Crystal	Space group	System	Theory	Remark	Result	experiment
B4Cd2Zr3	P-3m1	-	r2SCAN+rVV10	-	K_0 140 GPa	-
Cu2Ge2LaN2Sr(111)	P4mm	-	r²SCAN	on the second side of (111), with the saddle 0.17 eV below the gas	r2SCAN NH3(g) dissociative chemisorption barrier 0.00 eV	-
B4BiCdHf3	P3m1	-	r²SCAN	-	net magnetic moment μ 0.0 μB per atom	-
AsK7S2	I4/mmm	-	HSE06+D3	-	enthalpy of formation -0.9 eV atom⁻¹	-
Be2CdMgS4	C222_1	-	r²SCAN	-	net magnetic moment μ 0.0 μB per atom	-
Mg8Se9Zn	P3m1	-	the study of doping limits (r2SCAN+rVV10, against HSE06's band edges)	-	p-type pinning level E_pin − E_VBM 0.33 eV; n-type Fermi-level pinning position below the conduction band edge 0.69 eV; lower of the two doping limits, each measured into the gap from its band edge 0.33 eV	-
IrScTe4	P2/m	-	r2SCAN+D4	-	shear modulus 10 GPa; Young's modulus 29 GPa	-
IrZr(11-1)	P2_1/m	-	r²SCAN	-	work function 4.1 eV	-
CaGaN	P4/nmm	-	r²SCAN	-	K_0 84 GPa	-
Ti2FeCo3GaGe	R3m	(01-15) surface	r²SCAN	-	surface formation energy 2.4 J/m²	-
MnO6TeZn	P312	-	r2SCAN+U	-	net magnetic moment μ 0.0 μB per atom	-
diiron boride	Fddd	-	r²SCAN	-	net magnetic moment μ 1.6 μB per atom	Fe2B (Al2Cu type, I4/mcm): saturation moment per atom = 1.28 μB (bulk magnetic measurements)
Cl5FN3Nb4Ti2	Cm	-	r2SCAN+D4	-	K_0 39 GPa	-
Lu2O7Pt2	Fd-3m	-	r²SCAN	-	enthalpy of formation -2.2 eV atom⁻¹	-
monoclinic BaBiO3	C2/m	-	HSE06	-	computed smallest direct gap 1.78 eV	-
SnYb	P4/mmm	-	PBEsol	-	K_0 53 GPa	-
Li4Mg2GeSi3Te4S8	P1	-	r²SCAN	-	cell volume per atom 24 A^3/atom	-
CuO4V	C2/c	element: O	r2SCAN+U	-	formation energy of a surface O vacancy -0.90 eV	-
Ho3CuSiSe7	P63	-	HSE06	4f levels left out	computed smallest direct gap 2.63 eV; computed band gap in the presence of spin-orbit coupling 2.46 eV	-
AgAlBe2S4	I-4	-	r²SCAN	-	enthalpy of formation -1.0 eV atom⁻¹	-
Al4Fe3Pd	P4/mmm	-	r²SCAN	-	net magnetic moment μ 0.0 μB per atom	-
CFeRu2W3	Fd-3m	-	r²SCAN	-	enthalpy of formation 0.1 eV atom⁻¹	-
Mg4Zn3O7	P63	-	r²SCAN	-	crystal density 4.07 g cm⁻³; signed distance to the hull of all other phases (positive above) 61 meV atom⁻¹; cohesive energy per atom 4.56 eV atom⁻¹	-
Al12BaCd4S12Se9	Cmm2	-	r2SCAN+rVV10	-	computed band-gap energy 2.2 eV	-